Simulation summary

Cl diffusion along the bcc-Mo Σ13 (431)[-111] symmetrical tilt grain boundary by DFT (PBEsol) (remark: the same calculation in r2SCAN missed its lab check) => activation energy for migration of the Cl–vacancy pair on Mo sites along [-111] 1.70 eV, activation energy for migration of the Cl–vacancy pair on Mo sites along [2-57] 2.07 eV, Cl interstitial(cy) migration barrier along [-111] 0.76 eV, Cl interstitial(cy) migration barrier along [2-57] 2.47 eV